Calculated properties

Formula & Case & Functional & Remark & Result \\
\hline
exchange reaction SiBr4(g) + GeH4(g) → SiHBr3(g) + GeH3Br(g) & - & PBE0-D3(BJ)//ωB97X-D3(BJ) & not checked against measurements & enthalpy of reaction at 298 K 6.2 kJ/mol \\
the gas-phase protolysis SiH2Cl2 + PH3 → PH2SiH2Cl + HCl & - & CCSD(T)//ωB97X-D3(BJ) & - & enthalpy of reaction at 298 K 72.9 kJ/mol \\
the gas-phase oxidative addition Rh(C2H4)2(acac) + H2S → RhH(C2H4)2(acac)(SH) & acac: acetylacetonate & ωB97M-V//ωB97X-D3(BJ) & this method missed its lab check on transition metals' reaction enthalpies & enthalpy of reaction at 298 K 11.6 kJ/mol; Δ_rG(100 °C, 1 bar) 66.4 kJ/mol; Δ_rG(200 °C, 1 bar) 81.0 kJ/mol; Δ_rG(300 °C, 1 bar) 95.4 kJ/mol; Δ_rG(400 °C, 1 bar) 109.6 kJ/mol \\
gas-phase proton-transfer reaction Ta(CH3O)5 + HCl → Ta(CH3O)4Cl + CH3OH & - & PW6B95-D3(BJ)//ωB97X-D3(BJ) & the same calculation in ωB97M-V missed its lab check on transition metals' reaction enthalpies & enthalpy of reaction at 298 K -33.9 kJ/mol \\
gas-phase proton-transfer reaction WH2(O)Cl2 + H2 → WH3(O)Cl + HCl & - & CCSD(T)//ωB97X-D3(BJ) & the same calculation in ωB97M-V missed its lab check on transition metals' reaction enthalpies & enthalpy of reaction at 298 K 87.2 kJ/mol \\
gas-phase insertion reaction of SiF2 with SiCl(CH3)3 giving CH3Si(CH3)2SiClF2 & - & PBE0-D3(BJ)//ωB97X-D3(BJ) & - & enthalpy of reaction at 298 K -139.1 kJ/mol \\
gas-phase ligand exchange Ni(tmeda)Cl2 + SiH2I2 → Ni(tmeda)ClI + SiH2ClI & tmeda: tetramethylethylenediamine & PW6B95-D3(BJ)//ωB97X-D3(BJ) & not checked against measurements & enthalpy of reaction at 298 K -29.8 kJ/mol \\
exchange reaction TaH3I2(g) + BH3(g) → TaH4I(g) + BH2I(g) & - & PBE0-D3(BJ)//ωB97X-D3(BJ) & not checked against measurements & enthalpy of reaction at 298 K 116.7 kJ/mol \\
protonolysis reaction AlCl3 + CH3C(O)OH → Al(CH3C(O)O)Cl2 + HCl in the gas phase & - & r²SCAN-D4//ωB97X-D3(BJ) & - & enthalpy of reaction at 298 K -70.3 kJ/mol \\
the gas-phase ligand exchange InH2(CH3) + SiH4 → InH3 + SiH3CH3 & - & ωB97M-V//ωB97X-D3(BJ) & not checked against measurements & enthalpy of reaction at 298 K -21.7 kJ/mol; Δ_rG(100 °C, 1 bar) -17.1 kJ/mol; Δ_rG(200 °C, 1 bar) -16.2 kJ/mol; Δ_rG(300 °C, 1 bar) -15.4 kJ/mol; Δ_rG(400 °C, 1 bar) -14.7 kJ/mol \\
gas-phase protolysis Hf(N(CH3)2)3Cp + CH3OH → Hf(N(CH3)2)2(CH3O)Cp + HN(CH3)2 & - & r²SCAN-D4//ωB97X-D3(BJ) & the same calculation in ωB97M-V missed its lab check on transition metals' reaction enthalpies & enthalpy of reaction at 298 K -73.7 kJ/mol \\
gas-phase ligand exchange MoCp(CO)2(NO) + Al(CH3)3 → Mo(CH3)(CO)2(NO) + Al(CH3)2Cp & - & r²SCAN-D4//ωB97X-D3(BJ) & not checked against measurements & enthalpy of reaction at 298 K 217.3 kJ/mol \\
exchange reaction SiBr3CH3(g) + Al(CH3)3(g) → SiBr2(CH3)2(g) + Al(CH3)2Br(g) & - & ωB97M-V//ωB97X-D3(BJ) & not checked against measurements & enthalpy of reaction at 298 K -96.3 kJ/mol; Δ_rG(100 °C, 1 bar) -98.6 kJ/mol; Δ_rG(200 °C, 1 bar) -99.6 kJ/mol; Δ_rG(300 °C, 1 bar) -100.8 kJ/mol; Δ_rG(400 °C, 1 bar) -101.9 kJ/mol \\
bimolecular gas-phase O-transfer step from Co(CH2CHCH2)(CO)2 + N2O to CoO(CH2CHCH2)(CO)2 + N2 & - & CCSD(T)//ωB97X-D3(BJ) & the same calculation in ωB97M-V missed its lab check on transition metals' reaction enthalpies; a large T1 diagnostic; a species has a lower, rearranged form & enthalpy of reaction at 298 K -74.5 kJ/mol \\
gas-phase proton-transfer reaction SiH2I2 + CH3SH → SiH2ISCH3 + HI & - & ωB97M-V//ωB97X-D3(BJ) & - & enthalpy of reaction at 298 K 12.9 kJ/mol; Δ_rG(100 °C, 1 bar) 16.5 kJ/mol; Δ_rG(200 °C, 1 bar) 17.6 kJ/mol; Δ_rG(300 °C, 1 bar) 18.5 kJ/mol; Δ_rG(400 °C, 1 bar) 19.4 kJ/mol \\
exchange reaction RhH(CO)4(g) + Zn(C2H5)2(g) → Rh(C2H5)(CO)4(g) + ZnH(C2H5)(g) & - & ωB97M-V//ωB97X-D3(BJ) & not checked against measurements & enthalpy of reaction at 298 K 43.2 kJ/mol; Δ_rG(100 °C, 1 bar) 47.3 kJ/mol; Δ_rG(200 °C, 1 bar) 47.9 kJ/mol; Δ_rG(300 °C, 1 bar) 48.4 kJ/mol; Δ_rG(400 °C, 1 bar) 48.8 kJ/mol \\
gas-phase ligand exchange WH2Cp2 + Al(C2H5)3 → WH(C2H5)Cp2 + AlH(C2H5)2 & - & ωB97M-V//ωB97X-D3(BJ) & not checked against measurements & enthalpy of reaction at 298 K 62.2 kJ/mol; Δ_rG(100 °C, 1 bar) 63.9 kJ/mol; Δ_rG(200 °C, 1 bar) 63.6 kJ/mol; Δ_rG(300 °C, 1 bar) 63.3 kJ/mol; Δ_rG(400 °C, 1 bar) 62.8 kJ/mol \\
gas-phase reaction Ru(dmpd)2 + SiH(NH2)3 → RuH(dmpd) + Si(NH2)3(CH(C(CH2)(CH3))2) & second reactant: a molecular model of a hydride on nitride; surface modeled: silicon nitride; dmpd: 2,4-dimethylpentadienyl & r²SCAN-D4//ωB97X-D3(BJ) & not checked against measurements & enthalpy of reaction at 298 K 243.4 kJ/mol \\
gas-phase proton-transfer reaction CrO2Cl2 + CH3OH → CrO2(CH3O)Cl + HCl & - & r²SCAN-D4//ωB97X-D3(BJ) & the same calculation in ωB97M-V missed its lab check on transition metals' reaction enthalpies & enthalpy of reaction at 298 K -13.9 kJ/mol \\
exchange reaction Co(CH2CHCH2)(CO)3(g) + SiH2I2(g) → CoI(CO)3(g) + SiH2ICH2CHCH2(g) & - & r²SCAN-D4//ωB97X-D3(BJ) & not checked against measurements & enthalpy of reaction at 298 K 37.7 kJ/mol \\
the gas-phase addition CrO2Cl2 + SiH2Cl2 → CrO(SiH2ClO)Cl3 & - & r²SCAN-D4//ωB97X-D3(BJ) & not checked against measurements & enthalpy of reaction at 298 K 57.3 kJ/mol \\
gas-phase proton-transfer reaction TaI5 + CH3SH → Ta(CH3S)I4 + HI & - & PBE0-D3(BJ)//ωB97X-D3(BJ) & the same calculation in ωB97M-V missed its lab check on transition metals' reaction enthalpies & enthalpy of reaction at 298 K 7.2 kJ/mol \\
the gas-phase protolysis Sb(N(CH3)2)3 + N2H4 → Sb(N(CH3)2)2(NH2NH) + HN(CH3)2 & - & ωB97M-V//ωB97X-D3(BJ) & - & enthalpy of reaction at 298 K 0.4 kJ/mol; Δ_rG(100 °C, 1 bar) -6.0 kJ/mol; Δ_rG(200 °C, 1 bar) -7.7 kJ/mol; Δ_rG(300 °C, 1 bar) -9.4 kJ/mol; Δ_rG(400 °C, 1 bar) -11.2 kJ/mol \\
gas-phase proton-transfer reaction WF6 + CH3CH2OH → W(CH3CH2O)F5 + HF & - & r²SCAN-D4//ωB97X-D3(BJ) & the same calculation in ωB97M-V missed its lab check on transition metals' reaction enthalpies & enthalpy of reaction at 298 K -17.5 kJ/mol \\